Crystal, Space group, Case, Method, Result
Mo3WTa, Cm, -2.4% biaxial strain in the (001) plane, EAM (force field), volume 15.7 Å³/atom
Ti2ZrRuN4, P-6m2, at 9 GPa, HSE12, computed band gap 0.00 eV